InGa2N3 (indium gallium nitride) (Cmc21), (100)-oriented surface, film thickness 9.9 Å | PBEsol | surface energy: 1.75 J/m²